Zn4Ti3Ge3O16 (space group P1, #1) by DFT (r2SCAN) -> volume 10.5 Å³/atom